formula & symmetry & method & calculated E$_g$ [eV] & lab value \\
\hline
cubic CuBC$_4$N$_4$ (copper(I) tetracyanoborate) & P$\bar{4}$3m & DFT-HSE06 & 4.82 & - \\
monoclinic LaGaSe$_2$ & Pm & DFT-r2SCAN & 0.79 & - \\
monoclinic CuAs$_2$O$_6$ & C2/m & r2SCAN+U & 2.02 & - \\
monoclinic Zn$_3$Te$_2$Se & Cc & DFT-HSE06 & 2.16 & - \\
monoclinic Ca$_3$AuSn$_3$ & C2/m & DFT-r2SCAN & 0.00 & - \\
CaTeO4 & Pbcn & G0W0 with spin-orbit coupling & 5.41 & - \\
orthorhombic NaHgCl$_3$ (sodium trichloromercurate) & Pnma & DFT-HSE06 & 3.90 & - \\
rhombohedral CdAlSbTe & R3m & HSEsol & 1.71 & - \\
wolframite indium niobate & - & DFT-HSE06 & 4.81 & - \\
tetragonal AgZn$_2$AlS$_4$ & I$\bar{4}$2m & DFT-HSE06 & 3.09 & - \\
monoclinic Zr$_8$C$_3$N$_4$ & C2/m & DFT-r2SCAN & 0.00 & - \\
monoclinic CaIn$_4$ & C2/m & r2SCAN+rVV10 & 0.00 & - \\
rhombohedral LaAlO3 & R-3c & G0W0 with spin-orbit coupling & 6.05 & band gap 5.6 eV (perovskite) \\
Mg2CdZn2Se5 & C2 & DFT-HSE06 & 2.66 & - \\
monoclinic Cu$_2$In$_2$TeS$_3$ & C2 & DFT-HSE06 & 1.16 & - \\
orthorhombic Ac$_2$Ag$_5$Zn$_5$ & Pmmm & DFT-r2SCAN & 0.00 & - \\
orthorhombic TlFeF$_3$ & Cmmm & r2SCAN+U & 2.52 & - \\
monoclinic LaCuS$_2$ & P2$_1$/c & DD-r2SCANH with spin-orbit coupling & 2.29 & - \\
rhombohedral indium zinc sulfide & R3m & DFT-HSE06 & 1.10 & band gap 2.86 eV (300 K, direct, allowed, optical) \\
monoclinic AsS$_2$ & C2 & DFT-HSE06 & 2.68 & - \\
orthorhombic Sc$_2$TeS$_2$ & Fddd & DFT-r2SCAN & 0.25 & - \\
AuGa2 & Fm-3m & DFT-r2SCAN & 0.00 & band gap 0 eV (CaF2 type, a metal, no gap) \\
cubic IrSi (iridium monosilicide) & P2$_1$3 & DFT-r2SCAN & 0.00 & - \\
orthorhombic LiSi$_2$P$_3$ & Cmc2$_1$ & DFT-HSE06 & 2.17 & - \\
rhombohedral Ag$_3$SnTe$_3$ & R$\bar{3}$ & DFT-HSE06 & 0.69 & - \\
rhombohedral Rb$_3$Au$_3$P$_2$ & R$\bar{3}$m & r2SCAN+rVV10 & 1.47 & - \\
Zr4C3O & Cmmm & DFT-r2SCAN & 0.00 & - \\
monoclinic Ag$_2$TeSe$_2$ & C2/m & DFT-HSE06 & 0.00 & - \\
AgZnGaSe3 & Cm & DFT-HSE06 & 1.14 & - \\
rhombohedral RbCd$_4$P$_3$ & R$\bar{3}$m & DFT-HSE06 & 0.60 & - \\
trigonal BaSi$_4$O$_9$ & P321 & DD-r2SCANH with spin-orbit coupling & 8.40 & - \\
TlAc3O6 & Cmc21 & DFT-HSE06 & 3.08 & - \\